Calculated properties

We ran r2SCAN+rVV10 on the reaction SiH2Cl2(g) + NH2* → NH(SiH2Cl)* + HCl(g) (exchange with a surface group; the molecule's Si atom gives one of its own H atoms to the leaving group, and takes the surface's) at a surface Ga atom on GaN(0001) with co-adsorbed H on surrounding sites (fractional H surface coverage 0.75, Ga-H at a neighbouring site, slab supercell with 1.05 nm² surface area per side) (remark: other bonds change too; the saddle covers only a later part of the step; the surface rearranged as it relaxed) and found that its TS distance between the Si and N atoms that become bonded is 1.73 angstrom, its TS distance between the Si and H atoms that become bonded is 2.77 angstrom, its TS distance between the H and Cl atoms that become bonded is 2.90 angstrom, its TS bond length of the Si–Cl bond that is cleaved is 3.44 angstrom, its TS bond length of the Si–H bond that is cleaved is 1.47 angstrom and its TS bond length of the N–H bond that is cleaved is 1.96 angstrom.